* CdZnGe$_{2}$As$_{4}$ (I$\bar{4}$, tetragonal), CB electrons: r2SCAN + SOC (remark: The undoped crystal's own electrons and holes change the coefficient by 10 μV/K or more up to 10¹⁸ per cm³ at 600 K and up to 10¹⁸ at 900 K, and the second set's often at heavier doping and lower temperature too. Those values hang on the gap, and on giving electrons and holes the same relaxation time. r2SCAN usually makes a gap too narrow. HSE06 gives these bands a gap of 0.69 eV) thermoelectric power at 300 K and a carrier density of 1e+18 cm⁻³ -95 μV/K, thermoelectric power at 300 K and a carrier density of 1e+19 cm⁻³ -36 μV/K